DFT results

- hexagonal Nd3TiSb5 (P6_3/mcm, hexagonal), (11-20) facet: r²SCAN WF 3.59 eV
- quaternary Heusler TiFeCoAl, (110) facet, nonmagnetic calculation: r²SCAN WF 4.54 eV
- monoclinic TiTe3 (P2_1/m, monoclinic), (10-2) facet: rev-vdW-DF2 WF 4.85 eV
- Ti4GeC3 (P63/mmc), (10-10) surface: r²SCAN WF 3.99 eV
- orthorhombic BiSc3Te2 (Immm, orthorhombic), (103) facet: r2SCAN+rVV10 WF 3.52 eV
- half-Heusler YbNiSb, (210) facet: r2SCAN+rVV10 WF 3.71 eV
- monoclinic ordered Hf2.5Zr1.5N (C2/m, monoclinic), (20-1) facet: r²SCAN WF 4.20 eV
- rhombohedral In2S (R-3m, rhombohedral), (10-14) facet: r2SCAN+rVV10 WF 3.77 eV